WCo3 (I4/mmm), (100) surface, 7.1 Å film; DFT (PBEsol); net magnetic moment 0.4 μB/atom
IrCo2Ni, (11-20) film, about 8 Å thick, with Pt for the outermost Co; DFT (PBEsol); net magnetic moment 0.9 μB/atom
Fe2Ir (001) (#63), slab thickness = 6.0 Å; DFT (PBEsol) (remark: not the ground state; doubtful); net magnetic moment 1.1 μB/atom
SrNiF4 (010) (#36), slab thickness = 14.3 Å; r2SCAN+rVV10 (remark: not the ground state); net magnetic moment 0.3 μB/atom